Simulation summary

Calculations on Au replacing Rh in CrFe₄Rh in F4̄3m, cubic (1 in 4) with vdW-DF-C09 (remark: doubtful) yield a density of states within about 0.4 eV of the Fermi level of 0.909 states/eV per atom, a spin polarisation near the Fermi level of -1.03 %, a net spin moment of the cell of 22.29 μB and a largest spin moment on one atom of 2.082 μB.
Calculations on Ta₅Al₃ in Fmmm, orthorhombic with v2-sregTM yield a density of states within about 0.4 eV of the Fermi level of 0.505 states/eV per atom.